Crystal, Space group, Functional, Remark, Bulk modulus K [GPa]
V2FeIr3, Cmmm, DFT-r2SCAN, doubtful, 261